formula	symmetry	system	functional	result
HfTaN2	P-6m2	-	PBEsol	heat of formation -1.5 eV atom⁻¹
hafnium tetrachloride	#13	shear strain of +6.75% between the [010] and [001] directions	HSE06@PBE	calculated E_gap 5.3 eV